| compound | case | functional | remark | result |
|---|---|---|---|---|
| polar Pca2₁ Hf₀.₅Zr₀.₅O₂ containing Lu on 6.25% of cation sites together with compensating O-site vacancies on 1.56% of O sites | clamped to the polar phase's (001) plane at +2% biaxial strain, in its own lowest orientation, one quasi-random Hf15Zr15Lu2O63 cell | r2SCAN+rVV10 | - | effective coordination number of Lu 6.3; average bond length lav of Lu 2.230 angstrom; effective coordination number of Hf 6.6; average bond length lav of Hf 2.139 angstrom; effective coordination number of Zr 6.5; average bond length lav of Zr 2.149 angstrom |
| anatase TiO2 with 1 Lu for Ti and 1 Ta for Ti in 16 formula units | lowest arrangement found, stress-free, space group Pm | r2SCAN+rVV10 | not checked against measurements | effective coordination number of Lu 5.8; largest deviation of Lu from its ideal lattice site 0.01 angstrom; mean distance between tantalum and its coordinating neighbours 1.961 angstrom; shortest Ta–ligand distance 1.898 angstrom; effective coordination number of Ta 5.8; largest deviation of Ta from its ideal lattice site 0.06 angstrom |